formula & space group & system & theory & remark & result \\
\hline
decomposition of SiH3Cl* into SiH3* and Cl* over Si-terminated C54 TiSi2(111) with CH3 preadsorbed at 10.3 × 10¹⁴ cm⁻² & - & 1.36 nm² cell & RPBE//rev-vdW-DF2 & the surface itself rearranges; the layer rearranges into a lower form than its reference; the layer has a lower arrangement that the search missed; counts from the reactant's rearranged layer; the top may be too high, as its layer is in a higher form than the reactant's; may include a further rebuilding of the surface; the barrier may be too low, as DFT didn't follow the whole path; the reactant is unbound in this method, so this means little & barrier height from the adsorbed reactant to the transition state 3.42 eV \\
amorphous 1:4:1 indium-gallium-zinc oxide & - & Ga atom (bonded to 4 O; 3.40 Å from the defect) at an O vacancy holding one H (charge -1; as H on metal; the missing O was bonded to 1 In, 1 Ga and 2 Zn; nearest metals Zn at 1.9 Å, Zn at 2.0 Å, Ga at 2.2 Å, In at 2.2 Å and Ga at 3.4 Å) & LAK on r2SCAN geometries & such values missed their lab check; a learned potential made the glass; metals trap two of the electrons, and in HSE06 such forms are almost never as stable as charge +1; includes a lasting rearrangement of the glass; the sign means little, as η is near 1 & C_Q (e²qQ/h) of ⁷¹Ga -7.9 MHz \\
amorphous GaZnO_x (Ga/Zn = 1/1) & - & O atom (bonded to 2 Ga and 2 Zn; 3.50 Å from the defect) at interstitial H (charge -1; as a hydroxyl; nearest metals Zn at 2.3 Å, Zn at 2.5 Å, Zn at 2.6 Å, Zn at 2.6 Å and Ga at 2.8 Å) & LAK on r2SCAN geometries & such values missed their lab check; a learned potential made the glass; metals trap two of the electrons & ¹⁷O C_Q 3.27 MHz \\
initially bare Si0.5Ge0.5(100)-p(2×2) with buckled dimers after adsorption of 4.9 Cl per nm² & - & reaction 1/2 Cl2(g) → Cl(surface), 1.23 nm² cell & r2SCAN+rVV10 & this method missed its lab check on metals; one random arrangement of the alloy & coverage-averaged reaction energy, 0 → this coverage -2.54 eV; mean reaction energy between 3.3 nm⁻² and this coverage -2.40 eV \\
interstitial O in amorphous In-Ga-Zn oxide (In:Ga:Zn = 1:2:1) & - & mean over sites & HSE06 + transition-state theory with r2SCAN prefactors & a learned potential made the glass; not checked against measurements; it may sooner change its charge at most sites; a lower hop is often missed & log10 k_hop, O-O bond passing to a different O pair via the lowest barrier, k in s⁻¹, q = 0, 100 °C -7.6; log10 k_hop, O-O bond passing to a different O pair via the lowest barrier, k in s⁻¹, q = 0, 250 °C -1.7; log10 k_hop, O-O bond passing to a different O pair via the lowest barrier, k in s⁻¹, q = 0, 400 °C 1.6 \\
the reaction Pt(CH3)2(CO)2* → Pt(CH3)(CO)2* + CH3* on Si-terminated PtSi(011) (axes b < a < c) precovered with 3.8 CH3 per nm² & - & 1.58 nm² cell & rev-vdW-DF2 & - & platinum-carbon distance in the activated complex (bond being broken) 2.32 Å; TS imaginary mode frequency with a frozen slab (absolute value) 130 cm⁻¹; net atomic Bader charges summed over the adsorbate in the transition state -1.12 e; ZPVE correction to the forward barrier height -0.02 eV \\
P21/c HfO2 with 6.25% of the cations replaced by Nd, charge-balanced by O vacancies at 1.56% site concentration & - & clamped to the polar phase's (001) plane at 0% biaxial strain, in its own lowest orientation, one quasi-random Hf30Nd2O63 cell & r2SCAN+rVV10 & - & average effective coordination number of Nd 6.2; mean bond length of neodymium atoms 2.316 Å; average effective coordination number of Hf 6.6; mean bond length of hafnium atoms 2.125 Å; average effective coordination number of O 3.4; mean bond length of oxygen atoms 2.131 Å \\
4H-SiC & - & H_C, 4H polytype, quasi-cubic (k) C site, charge -1, H relaxed off the site, no free-carrier scattering, 1e20 defects/cm³, averaged over directions & r2SCAN + T-matrix and Boltzmann transport & this method missed its lab check on dopants that give free carriers; the defect's scattering is probably a little low; rough, as a distortion around the defect is nearly unstable & lattice thermal conductivity at 300 K with a boundary scattering length of 20 nm 23.1 W m⁻¹ K⁻¹; lattice thermal conductivity at 300 K with a boundary scattering length of 100 nm 43.8 W m⁻¹ K⁻¹; lattice thermal conductivity at 300 K with a boundary scattering length of 1000 nm 61.6 W m⁻¹ K⁻¹ \\
alpha-quartz SiO2 & - & nearest-neighbor Mg_Si–S_O pair, charge +2, C1 symmetry & PBEsol at r2SCAN's lattice & - & average distance between the defect S atom and 2 neighboring O atoms 1.614 Å \\
amorphous In-Zn oxide (In:Zn = 1:1) & - & Zn atom (bonded to 4 O; 3.47 Å from the defect) at an O vacancy with one H 4.2 Å away (charge +1; as H on metal; the missing O was bonded to 3 In and 1 Zn; the metals nearest to the vacant site are In at 2.0 Å, In at 2.3 Å, In at 2.5 Å, Zn at 2.6 Å and Zn at 2.6 Å) & DFT (r2SCAN) & such values missed their lab check; a learned potential made the glass & zinc-67 quadrupolar coupling C_Q 21.8 MHz; EFG asymmetry parameter η 0.48 \\
Ru & #225 & in tension along [210], other stresses relaxed & RPBE & not checked against measurements; in r2SCAN an instability sets in before the peak & engineering tensile strain at peak stress 16 % \\
Ni2Al3 & P-3m1 & dissolved Ir, rich limits set by the pure elements or spontaneous vacancies, ignoring other compounds & PBEsol on r2SCAN geometries & the same calculation in r2SCAN missed its lab check; this route is in doubt & equilibrium activation energy Q for diffusion via Al vacancies in the Ni-rich limit, measured from its lowest-energy site 3.74 eV; Q (V_Al mechanism, equilibrium, Al-rich, from the most stable site) 7.37 eV \\
beta-Ga2O3 & - & nearest-neighbor N_O–V_O pair, on the O site with 4 Ga neighbours at a mean 2.01 Å and the O site with 4 Ga neighbours at a mean 2.01 Å, net spin 1 μB at charge +2 and 0 μB at charge +1, in a metastable form at charge +2 & DD-r2SCAN & such values missed their lab check & vertical photoluminescence energy for electron capture at charge +2 1.98 eV; vertical optical transition energy for electron ionization at q = +1 5.19 eV \\
amorphous Si3N4 with 4.3 F and 4.3 NH per nm² & - & etch step ClF3(g) → ClF2 (on a further N) + F (on the site's own Si), with none of the surface's bonds parted (the first reaction of ClF3 near the Si-N back bond of (*N)SiF3; once the site has reacted with 2 HF), at a site with one Si that starts bonded to F at 1.57, F at 1.58, F at 1.58 and N at 1.67 Å, 1.16 nm² cell & HSE06-D3(BJ)//r2SCAN+rVV10 & r2SCAN+rVV10 missed its lab check on barriers; another bond may react more easily; its edge-sharing tetrahedra may be unusually reactive; one patch of a glass that a learned potential made; one site of one small amorphous model; the product is barely a minimum; the surface is metastable, as it has a lower form & backward barrier 0.07 eV \\
gas-phase reaction of In(CH3)3 with CH3CH(CH3)OH to form In(CH3CH(CH3)O)(CH3)2 by proton transfer and CH4 elimination & - & - & CCSD(T)//ωB97X-D3(BJ) & - & 298 K reaction enthalpy -76.9 kJ/mol \\
amorphous InZnO_x (In/Zn = 2/1) & - & In atom (bonded to 5 O at 2.07 to 2.23 Å), defect-free, quenched sample 7 & DFT (r2SCAN) & such values missed their lab check, which had only other elements; a learned potential made the glass; the sign means little, as η is near 1 & ¹¹⁵In C_Q 228 MHz; EFG asymmetry parameter η 0.94 \\
zinc-blende InP & - & nearest-neighbor P_In–P_In pair, charge 0, C1 symmetry, local vibrational mode: the 6th highest of 15 found about its light atoms, mostly of atoms other than the defect's P and P, in a phonon gap & DFT (r2SCAN) & its lab check passed, but had no case like this; further local modes may be missing & harmonic wavenumber ν̃ 276 cm⁻¹ \\
Ti2AlC & #194 & Li_i & RPBE on r2SCAN geometries & not checked against measurements; a structure wasn't relaxed in its final electronic state & dissolution energy of Li, referenced to bulk Li 1.11 eV \\
rutile GeO2 & P42/mnm & Fe on Ge's site, charge 0, spin 1, about D2h symmetry, nucleus: O with 1 Fe at 1.88 Å and 2 Ge at 1.89 Å, 1.88 Å from the atom with the most spin, mean of 2 alike & r2SCAN on HSE06 geometries & - & ¹⁷O NQCC 8.01 MHz; ∫(ρ↑ − ρ↓) dV over the atom's Voronoi cell 0.038 electrons \\
the gas-phase abstraction Ru(cod)(CO)3 + CH3 → Ru(cyclo[CH2CH2CHCHCH2CHCHCH])(CO)3 + CH4 & - & cod: 1,5-cyclooctadiene & transition-state theory with Eckart tunneling on PBE0-D3(BJ)//ωB97X-D3(BJ) & not checked against measurements & log₁₀[k_∞(100 °C)/(cm³ molec⁻¹ s⁻¹)] -15.1; log₁₀[k_∞(200 °C)/(cm³ molec⁻¹ s⁻¹)] -14.7; log₁₀[k_∞(300 °C)/(cm³ molec⁻¹ s⁻¹)] -14.5; log₁₀[k_∞(400 °C)/(cm³ molec⁻¹ s⁻¹)] -14.3 \\
Nb(110) + 6.5 O/nm² (adsorbed on the bare surface) & - & reaction 1/2 O2(g) → O(surface), 0.92 nm² cell & RPBE//r2SCAN+rVV10 & r2SCAN+rVV10 missed its lab check & coverage-averaged reaction energy, 0 → this coverage -4.41 eV; mean reaction energy between 4.3 nm⁻² and this coverage -4.21 eV \\
Ag at the Σ3 (111)[1-10] symmetric tilt grain boundary in bcc W & - & substituting for W 2.0 Å from the boundary plane, one solute atom per 0.70 nm² & DFT (r2SCAN) & this method missed its lab check & energy of the segregated solute minus that of the solute on a substitutional site in bulk W -1.09 eV \\
amorphous InGaO_x (In/Ga = 2/1) & - & 11 O atoms (those within 4 Å of the defect) at interstitial H (charge -1; as H on metal; nearest metals Ga at 1.5 Å, In at 2.5 Å, Ga at 2.6 Å, Ga at 3.1 Å and In at 3.4 Å) & DFT (r2SCAN) & not checked against measurements; a learned potential made the glass; usually not the lowest form at this charge; includes a lasting rearrangement of the glass; without the cell's charged background, about 0.2 eV higher per unit of positive charge & site-averaged initial-state O 1s CLBE shift relative to the same sites without the defect 0.07 eV \\
amorphous GaZnO_x (Ga/Zn = 2/1) & - & O atom (bonded to 2 Ga and 1 Zn; 3.92 Å from the defect) at an O vacancy holding two H (charge 0; as two H on metals; the missing O was bonded to 2 Ga and 1 Zn; nearest metals Ga at 1.7 Å, Ga at 1.9 Å, Zn at 2.0 Å, Zn at 3.0 Å and Ga at 3.1 Å) & DFT (r2SCAN) & such values missed their lab check; a learned potential made the glass & ¹⁷O C_Q 3.28 MHz; EFG asymmetry parameter η 0.62 \\
amorphous InGaZnO4 with a surface OH density of 6.9 nm⁻² & - & band of the rock of CH3 bonded to C (mixed with the twist of CH2 bonded to C and Zn; the higher in wavenumber of 2 such; one mode per cell) at the reacting site after the step O-H* + ZnEt2 → O-ZnEt* + C2H6, 1.2 nm² cell & DFT-PBEsol & not checked against measurements; one small patch, and a learned potential made the glass; the product may have lower forms & integrated IR absorption intensity per cell, polarised along the surface normal 0.0 km/mol \\
amorphous 2:3:1 indium-gallium-zinc oxide & - & O atom (bonded to 1 In, 1 Ga and 1 Zn at 1.87 to 2.14 Å), defect-free, quenched sample 7 & HSE06 on r2SCAN geometries & such values missed their lab check; a learned potential made the glass & ¹⁷O C_Q -4.60 MHz \\
MgZn3Se4 & #215 & Mo_i, an ordered alloy & hybrid DFT (HSE06) & a lower state may be missing; this method missed its lab check & max. stable charge state q 3 e; lowest value of q among the stable charge states 0.00 e \\
m-HfO2 & - & nearest-neighbor Ba_Hf–F_O pair, charge 0, spin 1/2, on the O site with 3 Hf at a mean 2.08 Å, about C1 symmetry & r2SCAN on HSE06 geometries & this charge is never the stable one & N↑ − N↓ summed over all Ba atoms 0.02 electrons; N↑ − N↓ summed over all F atoms 0.00 electrons; N↑ − N↓ summed over all Hf atoms -0.03 electrons; N↑ − N↓ summed over all O atoms 1.00 electrons \\
a free-standing (-111) film of 6 cation layers cut from monoclinic (P21/c) ZrO2 & - & bare, doped with 2 Lu for Zr and 1 O vacancy per 44 Å² cell, dopants in the outermost cation layer & r2SCAN+rVV10 & not checked against measurements & average effective coordination number (ECN) of lutetium atoms 5.3; ⟨d_bond⟩ of Lu 2.204 Å; average Bader charge of Lu 2.13 e; closest Lu···Lu contact distance 3.46 Å; separation of the closest Lu–V_O pair 2.20 Å; bond-vector change averaged over bonds far from the dopants 0.00 Å \\
bare rutile TiO2(110) & - & reaction NH3 → NH2* + H* (dissociative adsorption), 1.15 nm² cell & r2SCAN+rVV10 & sensitive to the slab's thickness & H-O internuclear distance across the new bond in the optimized product structure 0.99 Å; N-Ti internuclear distance across the new bond in the optimized product structure 1.92 Å \\
CaO(100) at zero adsorbate coverage & - & reaction Ca* + SiF4(g) → [1 Si in Ca's place, with 2 F adsorbed]* + CaF2(g) at a top Ca atom (originally bonded to 5 O), 1.37 nm² cell & HSE06-D3(BJ)//r2SCAN+rVV10 & not checked against measurements & calculated reaction energy of the conversion reaction 0.40 eV \\
ZrSi2 & Cmcm & Co on Zr's site, rich limits set by the pure elements or spontaneous vacancies, ignoring other compounds & optB86b-vdW on r2SCAN geometries & not checked against measurements & solution energy of Co under Zr-rich conditions, relative to bulk Co 2.89 eV; solution energy of Co under Si-rich conditions, relative to bulk Co 0.88 eV \\